{"compound": "lanthanum gallium germanide LaGaGe", "space_group": "P3m1", "system": "Cu(Ga), sublattice concentration 1/8", "method": "r2SCAN", "substitution energy [eV]": 0.11}
{"compound": "Zr₆CN₂", "space_group": "P3̄1m", "system": "(101̄0) surface plane, 19.6 Å thick film", "method": "LDA", "density of electronic states g(E) within roughly 0.2 eV on either side of the Fermi level [states/eV per atom]": 0.998}